ilmenite-type VCuO3 [R-3] (gap: G0W0, wavelength: 589, thickness: 30) was studied in r2SCAN+U with independent particles and G0W0's gap, at long wavelengths, where its long-wave refractive index by independent particles equals 4.73 and its long-wave birefringence by independent particles equals 0.422. Be3MgTe4 [Pmn2_1] was studied in r2SCAN+rVV10, where its energy of formation equals -0.6 eV per atom. Experimentally, NbLiO3 (R3c) has an electronic permittivity of 4.5 (single crystal, at 1060 nm, square of refractive index at 1.06 um). Within HSE06, ilmenite NbLiO3 is found to have an electronic permittivity of 3.90, a lowest optical vibration at Γ of 170 cm⁻¹ and a highest vibration at Γ, with the longitudinal shift of 842 cm⁻¹. Mo4Bi7YO24 [P1] was studied in r²SCAN, where its density equals 7.68 g/cm³, its energy above competing phases equals 11 meV/atom and its cohesive energy equals 5.00 eV/atom. The (331) surface of Sn6SiO8 [F-43m] was studied in r²SCAN, where its surface energy equals 0.4 J/m². delafossite GaCuO2 was studied in PBEsol, where its mean linear thermal expansion at 300 K in the full quasi-harmonic approximation by PBEsol equals 7.4 10⁻⁶/K and its share of the positive part of the expansion at 300 K that modes with a negative Grüneisen parameter cancel, by PBEsol equals 1 %. Within PBEsol, AlIr5Hf2B2 [P4/mbm] is found to have a bulk modulus of 270 GPa. Within r²SCAN, Mo3AlGa3Mn2BeMgO16(01-12) surface [P3m1] (remark: may be polar) is found to have a surface energy of 1.5 J/m². Within r²SCAN, ThAlGa3BaN6 [P1] is found to have a calculated band gap of 2.6 eV. Al3Hf2(100) surface [Fdd2] was studied in r²SCAN, where its surface energy equals 1.9 J/m². Zn4SrGe [P-6m2] was studied in G₀W₀@r2SCAN, where its lifetime of electrons at 2 eV by G0W0 equals 9.0 fs, its inelastic mean free path of electrons at 2 eV by G0W0 equals 7.6 nm, its inelastic mean free path of electrons at 5 eV by G0W0 equals 1.7 nm, its lifetime of holes at 2 eV by G0W0 equals 6.5 fs and its inelastic mean free path of holes at 2 eV by G0W0 equals 5.3 nm. Within r²SCAN, Be2PH [R-3m] is found to have a density of 1.72 g/cm³, an energy above competing phases of 112 meV/atom and a cohesive energy of 3.46 eV/atom. Within a learned potential, harmonic, on a structure that the potential relaxed and DFT didn't, NbNiBiCaO6 [P-1] is found to have a lowest optical phonon at Γ (negative if imaginary) by a learned potential of -81 cm⁻¹, a highest phonon at Γ without the LO shift by a learned potential of 753 cm⁻¹, a lowest phonon among the waves that double the cell (negative if imaginary) by a learned potential of -68 cm⁻¹, a most imaginary phonon (negative, or 0 if there is none) by a learned potential of -81 cm⁻¹ and a top of the phonon spectrum by a learned potential of 755 cm⁻¹. Hf8C3N4 [C2/m] was studied in r²SCAN, where its bulk modulus equals 246 GPa. Within r²SCAN, Cu5Li2S5 [R-3m] is found to have a density of 4.36 g/cm³, an energy above competing phases of 8 meV/atom, a cohesive energy of 3.70 eV/atom and a states at Fermi level of 0.51 per eV per atom. Within r²SCAN, Si2O(O2)3 [R-3m] is found to have a shear modulus of 25 GPa and a Young's modulus of 66 GPa.